When a surface N atom (bonded to 5 Ta, and to Si of the adsorbate; 0.4 Å below the adsorbate-free surface's top heavy atom) beside reacted SiH4 (split into SiH2 (on N and Ta) and 2 × H (on Ta)) on bare cubic TaN(100), distorted (coverage 0.65 per nm²) is calculated with r²SCAN ΔSCF on r²SCAN+rVV10 geometries (remark: its lab check passed, but had no case like this; the thin slab distorts; the surface is metastable, as it has a lower form; the slab is probably too thin, so it may be 0.4 eV off; other products may be lower), the core-level N 1s binding energy (from the Fermi level, calibrated to one measured line) is 397.94 eV, the core-level N 1s binding-energy shift (relative to the substrate's own line) is -0.49 eV, the initial-state part of the N 1s shift (relative to the substrate's own line) is -0.64 eV and the final-state (screening) part of the N 1s shift (relative to the substrate's own line) is 0.15 eV. We ran r²SCAN ΔSCF on r²SCAN+rVV10 geometries on a surface N atom (bonded to 2 H, and to C of the adsorbate; 1.7 Å above the adsorbate-free surface's top heavy atom) beside reacted MeCHO (turned into C2H6NO (with NH2 from the slab, on Si)) on β-Si3N4(0001) with 6.0 NH2 and 6.0 NH per nm² (coverage 0.67 per nm²) (remark: its lab check passed, but had no case like this; other products may be lower) and found that its core-level N 1s binding energy (from the vacuum level of the adsorbate-free surface, calibrated to one measured line) is 403.13 eV, its core-level N 1s binding-energy shift (relative to the substrate's own line) is 2.71 eV, its initial-state part of the N 1s shift (relative to the substrate's own line) is 1.29 eV and its final-state (screening) part of the N 1s shift (relative to the substrate's own line) is 1.42 eV. When an N atom (in C2H9N2Si; bonded to H, N and Si) of the adsorbed product of the step O-SiMe2(NMe2)* + N2H4 → O-SiMe2(NHNH2)* + HNMe2 (earlier: SiMe2(NMe2)2 binds at O-H and loses NMe2 as HNMe2) on α-cristobalite SiO2(101) slab with single (Q3) silanols at a coverage of 4.9 nm⁻² (coverage 0.61 per nm²) is calculated with r²SCAN ΔSCF on r²SCAN+rVV10 geometries (remark: its lab check passed, but had no case like this; the product may have lower forms), the core-level N 1s binding energy (from the vacuum level of the adsorbate-free surface, calibrated to one measured line) is 405.00 eV. When an N atom (bonded to 2 H and N) of intact adsorbed N2H4 on bare, unpassivated (001) surface of the C54 polymorph of TiSi2 (coverage 0.64 per nm²) is calculated with r²SCAN ΔSCF on r²SCAN+rVV10 geometries (remark: its lab check passed, but had no case like this; the thin slab distorts; the surface is metastable, as it has a lower form), the core-level N 1s binding energy (from the Fermi level, calibrated to one measured line) is 400.19 eV.